{"compound": "SnCoRhSrSi", "space_group": "Imm2, orthorhombic", "method": "r2SCAN", "volume [Å3/atom]": 19.5}
{"compound": "Ga5In2As6Sb", "space_group": "R3m, rhombohedral", "method": "PET-OMat-S (machine-learned potential)", "isotropic shear modulus μ (Hill approximation) [GPa]": 30.30, "aggregate Young's modulus Y (VRH) [GPa]": 76.22, "single-crystal elastic constant C11 [GPa]": 96.67, "single-crystal elastic constant C12 [GPa]": 31.59, "single-crystal elastic constant C13 [GPa]": 26.79, "single-crystal elastic constant C33 [GPa]": 108.5}
{"compound": "ordered MoSSe0.5Te0.5", "system": "2D sheet, +1.6% in-plane biaxial strain", "method": "GW (G0W0@r2SCAN)", "fraction of incident light absorbed by the unsupported film at 589 nm [%]": 3.577, "fraction of incident light absorbed by the unsupported film at 193 nm [%]": 14.68}
{"compound": "intermetallic HfPdAu6", "space_group": "C2, monoclinic", "method": "HSE06", "density of states within about 0.4 eV of the Fermi energy [states/eV per atom]": 0.310}
{"compound": "In2Ga3AlAs6", "space_group": "C222", "system": "+3% biaxial strain in the (001) plane", "method": "r2SCAN", "volume [Å3/atom]": 25.3}
{"compound": "Al3B4P5As2", "space_group": "Imm2, orthorhombic", "system": "(010) biaxial strain, ε = +1.5%", "method": "LDA", "remark": "doubtful: the gap is so narrow that the bands may be crossed or inverted", "calculated direct band gap [eV]": 0.107}
{"compound": "intermetallic V5CuFe4", "space_group": "P4/mmm, tetragonal", "method": "PBEsol", "lattice parameter a [Å]": 2.739, "c-axis length [Å]": 15.46, "crystal density [g/cm^3]": 7.760, "average nearest-neighbor distance [Å]": 2.447}
{"compound": "intermetallic GdPdGa", "space_group": "P-62m, hexagonal", "method": "MACE-MPA-0 (machine-learned potential)", "remark": "without LO-TO splitting", "highest-frequency Γ mode without LO–TO splitting [1/cm]": 159}
{"compound": "Sc5BSn3", "space_group": "P63/mcm, hexagonal", "method": "r2SCAN", "crystal density [g/cm^3]": 5.163, "average nearest-neighbor distance [Å]": 2.744, "lattice parameter a [Å]": 8.533, "c-axis length [Å]": 6.036, "mean first-shell distance at the Sc site [Å]": 2.851}
{"compound": "In7N2P2Sb3", "space_group": "R3m", "method": "PET-OMat-S (machine-learned potential)", "single-crystal elastic constant C44 [GPa]": 16.96, "isotropic Poisson ratio (VRH)": 0.349, "Vickers hardness predicted by an empirical model [GPa]": 2.402, "longitudinal sound velocity vl (polycrystalline) [km s⁻¹]": 3.529, "shear sound speed (polycrystalline) [km s⁻¹]": 1.699, "θD from elastic constants [K]": 189.3}
{"compound": "Ba3Cu6SiGe2", "space_group": "C2/m", "system": "C2/m order with 56% unlike pairs", "method": "PET-OMAD-S (machine-learned potential)", "volume [Å3/atom]": 21.2}
{"compound": "intermetallic Co4Ni3Ga", "space_group": "I4/mmm, tetragonal", "method": "LDA", "net magnetization [μ_B/atom]": 0.86}
{"compound": "TaSiGe", "space_group": "P3112, trigonal", "system": "-0.8% uniaxial strain parallel to [0001]", "method": "HSE06", "density of states within about 0.2 eV of the Fermi energy [states/eV per atom]": 0.280, "total energy per atom referenced to zero strain [meV per atom]": 1.384, "stress along the uniaxial loading direction (positive for tension) [GPa]": -3.764}
{"compound": "intermetallic CrAl4", "space_group": "I4/m, tetragonal", "method": "PBEsol", "lowest zone-center optical phonon frequency (negative if imaginary) [1/cm]": 215.8}
{"compound": "PdPbSe2O6", "space_group": "C2/c, monoclinic", "system": "fixed BaPdSe2O6 cell", "method": "HSE06", "calculated direct band gap [eV]": 3.510, "direction-averaged hole mass mh (harmonic mean) [mₑ]": 1.550}
{"compound": "Hf2Ag2ZnF14", "space_group": "C2/m", "system": "at 5 GPa", "method": "r2SCAN", "remark": "doubtful", "direction-averaged hole mass mh (harmonic mean) [mₑ]": 2.227}
{"compound": "intermetallic YCu2AlGa", "space_group": "I4mm, tetragonal", "method": "SevenNet-l3i5 (machine-learned potential)", "volume [Å3/atom]": 17.4}
{"compound": "cadmium manganese selenide (CdMnSe2)", "space_group": "Cm, monoclinic", "system": "(001) biaxial strain, ε = +1.6%", "method": "PBE0", "largest atomic spin magnetic moment [Bohr magnetons]": 4.480}
{"compound": "Ni5GeSi", "space_group": "P4/mmm", "system": "+1% biaxial strain in the (110) plane", "method": "PET-OMat-S (machine-learned potential)", "total energy per atom referenced to zero strain [meV per atom]": 2.192, "average in-plane stress (tensile positive) [GPa]": 2.950}
{"compound": "ScZr2Cu3Al3", "space_group": "Amm2", "method": "r2SCAN", "heat of formation [eV per atom]": -0.49}
{"compound": "niobium copper telluride (Nb4CuTe8)", "space_group": "F-43m, cubic", "method": "mBEEF", "density of states within about 0.4 eV of the Fermi energy [states/eV per atom]": 0.810}
{"compound": "TiCo2Ce2GeH2", "space_group": "P4mm, tetragonal", "method": "PBEsol+SOC", "net magnetization [μ_B/atom]": 0.06}
{"compound": "Cu4Ni2SiGeO10", "space_group": "Cm", "system": "+0.75% uniaxial strain along [001]", "method": "PBEsol+DMFT", "largest long-lived d-shell local moment in the paramagnetic state [Bohr magnetons]": 1.886, "maximum equal-time d-shell moment [Bohr magnetons]": 1.916}
{"compound": "Mg2Pb3S3Se2", "space_group": "Imm2", "system": "at 6 GPa", "method": "PBEsol", "direction-averaged hole mass mh (harmonic mean) [mₑ]": 0.211}